DFT results

| formula | symmetry | system | method | remark | enthalpy of formation [eV atom⁻¹] |
|---|---|---|---|---|---|
| tetragonal SrAg₆As₂ (strontium silver arsenide) | P4/mmm | - | TPSS | doubtful: it includes the strain energy of another functional's geometry | -0.25 |
| orthorhombic Ba₃Ni₂O₅ (barium nickel oxide) | Immm | - | GGA-PBEsol | - | -1.93 |
| monoclinic intermetallic Ag₂Co₂PtAl₅ | C2/m | - | r²SCAN | doubtful: it includes the strain energy of another functional's geometry | -0.36 |
| BaCuTeO6 | P312 | - | MACE-MPA-0 (machine-learned potential) | - | -1.44 |
| orthorhombic CoFe₇B₄ (cobalt iron boride) | Amm2 | - | r²SCAN | doubtful: it includes the strain energy of another functional's geometry | -0.22 |
| orthorhombic intermetallic Pt₂GaSn | Fdd2 | - | GGA-PBEsol | - | -0.60 |
| tetragonal intermetallic Mn₃CoNi₄ | I4/mmm | - | r²SCAN | doubtful: it includes the strain energy of another functional's geometry | -0.01 |
| trigonal Al₂Ga₂As₃Sb | P3m1 | - | LDA | - | -0.33 |
| rhombohedral As₆WO₁₂ | R3̄ | - | r²SCAN | - | -1.51 |
| PtNi2Ga | I-4m2 | - | GGA-PBEsol | - | -0.38 |
| Ti4CoCu | P4/mmm | - | r²SCAN | - | -0.20 |
| trigonal Be₂Cd₆Se₅Te₃ | P3m1 | - | GGA-PBEsol | - | -0.44 |
| monoclinic ZnPbSeTe | P2/m | - | vdW-DF2 | - | -0.41 |
| trigonal intermetallic IrNiCu₉Al | P3m1 | - | rev-vdW-DF2 | doubtful: it includes the strain energy of another functional's geometry | 0.02 |
| triclinic InAgMgSe₂S | P1 | P1 ordering, 56% unlike pairs | MACE-MPA-0 (machine-learned potential) | - | -0.71 |
| C6GeSi5 | P3m1 | - | GGA-PBEsol | - | 0.45 |